Computed values

Q: What does r2SCAN+rVV10 give for Ba2Zr3O8 (space group C2/m)?
A: The theoretical energy gap is 4.4 eV.

Q: What does HSE06 give for ordered Ga0.5Al0.5Sb (space group I-42d, no. 122)?
A: The ΔEf is -0.3 eV per atom.

Q: What does v2-sregTM give for the TiAl5 (0 1 0) surface (space group C2/m, no. 12) (4.3 Å film)?
A: The near-Fermi-level density of states (DOS, window half-width ≈ 0.2 eV) is 0.431 states/eV per atom.

Q: What does r2SCAN give for CaMg3Al8 (space group P3m1)?
A: The a-axis length is 5.492 Å and the lattice constant c is 8.770 Å.

Task: estimate the HSE06 result for a P substitutional on O (PO) in MoO2 (space group Fm-3m, no. 225) (1 in 32) (remark: doubtful: it includes the strain energy of another functional's geometry).
Answer: ΔE_sub 8.0 eV

Task: estimate the SG4 result for the InAl2AsSb2 (1 0 0) surface (space group Imm2, no. 44) (10.8 Å film) (remark: doubtful: it includes the strain energy of another functional's geometry).
Answer: surface formation energy 0.6 J m-2

Q: What does PBEsol give for SrNiAl2 (space group R-3m, no. 166) (remark: without LO-TO splitting)?
A: The highest Γ-point phonon frequency is 366 cm^-1.

Task: estimate the r2SCAN+rVV10 result for the Co2PdAl3 (1 1 0) surface (space group P4/mmm, no. 123) (4.0 Å film).
Answer: near-Fermi-level density of states (DOS, window half-width ≈ 0.2 eV) 0.461 states/eV per atom, spin polarization around the Fermi energy -11.69 % and highest spin magnetic moment among all atomic sites 1.364 μ_B

Task: estimate the PET-MAD-S 1.6+D3(BJ) (machine-learned potential) result for a Mo substitutional on Nb (MoNb) (site 1 of 2) in NbS3-I (space group P-1, no. 2) (1 in 8).
Answer: ΔE_sub 1.9 eV

Q: What does HSE06 give for an Au substitutional on Ge (AuGe) in Cu2GeS3 (space group Imm2, no. 44) (1 in 5)?
A: The near-Fermi-level density of states (DOS, window half-width ≈ 0.4 eV) is 0.228 states/eV per atom.

Task: estimate the HSE06 result for the (100) surface of W6Mo (space group I4/mmm) (4.7 Å film) (remark: doubtful: it includes the strain energy of another functional's geometry).
Answer: surface formation energy 4.5 J m-2

Q: What does vdW-DF3-opt2 give for T′-La2CuO4 (space group I4/mmm, no. 139)?
A: The near-Fermi-level density of states (DOS, window half-width ≈ 0.4 eV) is 0.255 states/eV per atom.